Calculated properties

According to rev-vdW-DF2, the reaction Mo(cyclo[CCHCHCHCH])(Cp)* → Mo(Cp)* + cyclo[CCHCHCHCH]* on Si-terminated Mo5Si3(110) (remark: this method puts whole depositions too far uphill) has a reaction energy at infinite separation of the adsorbed species of -0.04 eV.

At the r²SCAN+rVV10 level, a surface Hf atom (bonded to 6 O, and to O of the adsorbate; 2.0 Å below the adsorbate-free surface's top heavy atom) beside intact adsorbed acetylacetone (enol) on hydroxylated m-HfO<sub>2</sub>(-111) with 2.3 terminal OH, 2.3 bridging OH and 2.3 H<sub>2</sub>O per nm² (coverage 0.76 × 10¹⁴ cm⁻²) (remark: at best metastable, as a reacted form is lower) shows a Hf-O bond length (min) of 2.04 angstrom, a maximum Hf–O bond length of 2.22 angstrom and an interatomic distance of the Hf-O bond (substrate to adsorbate) of 2.24 angstrom.

According to r2SCAN meta-GGA, a free-standing (001) nanofilm (thickness 2.95 nm) of AsNb (I4<sub>1</sub>md) (20 atomic layers thick, inequivalent surfaces, Nb-terminated top covered by an ordered fluorine overlayer at 8.3 atoms nm⁻², T = 300 K, current ∥ the more conductive in-plane ⟨100⟩ axis) (remark: not checked against measurements) has a ballistic conductance per unit width at E − E<sub>F</sub> = -0.2 eV of 13.7 G₀/nm, a ballistic conductance per unit width at E − E<sub>F</sub> = -0.1 eV of 11.7 G₀/nm, a ballistic conductance per unit width at E − E<sub>F</sub> = +0.1 eV of 6.34 G₀/nm and a ballistic conductance per unit width at E − E<sub>F</sub> = +0.2 eV of 6.20 G₀/nm.

At the ωB97M-V with measured sublimation enthalpies level, WCl<sub>6</sub> (g) + 6 SiH(CH<sub>3</sub>)<sub>3</sub> (g) = W (s) + 6 SiCl(CH<sub>3</sub>)<sub>3</sub> (g) + 3 H<sub>2</sub> (g) (remark: this method missed its lab check) shows an enthalpy of reaction at 298 K of -6.87 eV.

According to r²SCAN ΔSCF on r²SCAN+rVV10 geometries, a C atom (in C12H29N3Ta; bonded to 3 H and C; C-C 1.53 Å) of reacted Ta(NtBu)(NEt2)3 (split into C12H29N3Ta (on O and Zr) and C4H10N (on Zr)) on bare monoclinic ZrO2(-111) (coverage 0.56 per nm²) (remark: its lab check passed, but had no case like this; other products may be lower) has a C 1s binding energy (referenced to the vacuum level of the adsorbate-free surface, calibrated to one measured line) of 289.57 eV.

At the RPBE ΔSCF on r²SCAN+rVV10 geometries level, a Sc atom (bonded to H and 11 C, and to Cu of the surface) of intact adsorbed ScCp3 on pristine Cu(111) (coverage 1.14 × 10¹⁴ cm⁻²) (remark: its lab check passed, but had no case like this; partly dissociated, with a bond stretched by over 18%; its calibration, in a metal, may not carry over; less sure for a transition metal in a compound) shows a Sc 2p3/2 core-level binding energy relative to E<sub>F</sub> (calibrated against one experimental peak) of 399.41 eV.

At the r²SCAN+rVV10 level, the reaction Ge-Se + HCl → Ge-Cl + H-Se of one molecule with one Ge-Se bond in GeSe with an amorphous structure (at one 2.48 Å bond picked for a low product, with the attacked Ge bonded to 2 Se and 2 Ge, and the leaving Se to 2 Ge at an angle of 86° to the bond) (remark: a learned potential made the glass; other bonds change too; the molecule splits at another bond first) shows a zero-point vibrational energy correction to the reaction energy (isolated molecule and bare glass as reactants) of 0.06 eV.

According to r2SCAN meta-GGA, the Zn–S complex (Zn<sub>Al</sub>–S<sub>N</sub>) in AlN (in the q = 0 charge state) (remark: such values missed their lab check, which had only other elements) has an average initial-state Al 2p core-level shift (CLS, binding-energy scale) from pristine bulk for 2 atoms in the shell 2.8 Å from the defect center, lower in value of the shell's 2 environments of 0.23 eV, an initial-state chemical shift of the aluminum 2p binding energy, referenced to the perfect lattice, for the atom with the higher value of 2 distinct kinds lying 2.8 Å from the centre of the defect of 0.31 eV, an initial-state contribution to the Al 2p XPS binding-energy shift from the pristine crystal, averaged over 2 atoms 3.2 Å from the defect centre of -0.18 eV, an initial-state contribution to the Al 2p XPS binding-energy shift from the pristine crystal, averaged over 2 atoms 3.6 Å from the defect centre of -0.20 eV and an initial-state contribution to the Al 2p XPS binding-energy shift from the pristine crystal, averaged over 2 atoms 3.8 Å from the defect centre of -0.28 eV.

At the PBE0-D3(BJ)/SMD//B3LYP-D4 with no outer waters level, the aqueous conversion of [Zr(C6H5O3)(OH)3(H2O)] (distorted octahedral, singlet, ligand bound by 1 carbonyl O and 1 phenolic O) to [Zr(C6H5O3)(OH)3(H2O)2] (pentagonal bipyramidal, singlet, ligand bound by 1 carbonyl O and 1 phenolic O) (balanced by liquid water; ligand, in any protonation state: maltolate) (remark: not checked against measurements) shows a standard-state Gibbs free energy change (25 °C) of 31.3 kJ/mol.

According to DD-PBE0 on HSE06 geometries, Bi on Si's site next to interstitial Si in diamond cubic Si (Fd-3m) (charge 0, spin 1/2, about Cs symmetry, nucleus: Si with 4 Si at 2.29 to 2.36 Å, 3.69 Å from the atom with the most spin, mean of 2 alike) has a site spin magnetisation (Voronoi-cell integration) of 0.018 electrons.

According to r²SCAN+rVV10, the band of the symmetric Si-C stretch of CH3 bonded to Si (one mode per cell) at the reacting site after the step SiMe3(NMe2) → SiMe3* + NMe2* on Mo(110) with a (2×1) half-layer of O in threefold hollows (slab model with a cell area of 1.1 nm²) (remark: not checked against measurements; the product may have lower forms) has a per-cell infrared absorption intensity for light polarized normal to the surface of 0.3 km/mol.

According to a mean-field microkinetic model on RPBE//rev-vdW-DF2 (worse than guessing on published processes), thermal atomic layer deposition of cobalt on Co(0001) from cobalt acetylacetonate (Co(acac)2) and Zn(C<sub>2</sub>H<sub>5</sub>)<sub>2</sub> (doses: 10 Pa for 2 s then 100 Pa for 10 s, with 5 s purges, acac: acetylacetonate) (remark: this model missed its lab check; the model has no sink for the precursor's carbon, so any that stays limits growth; saturation is unsure, as dense layers rebuild the surface; no growth of Co, with solid C favoured; that may be false, as this functional puts deposition too far uphill) has a net Co deposition per ALD cycle at 100 °C of 0.00 atoms/nm², a net Co deposition per ALD cycle at 200 °C of 0.00 atoms/nm², a net Co deposition per ALD cycle at 300 °C of 0.00 atoms/nm² and a net Co deposition per ALD cycle at 400 °C of 0.00 atoms/nm².